{"compound": "Mg4SnSiO8", "space_group": "F-43m, cubic", "method": "DFT (LDA)", "remark": "doubtful: it includes the strain energy of another functional's geometry", "formation energy referenced to the Fd-3m phases of Mg2SiO4 and Mg2SnO4 [meV/atom]": 27.99}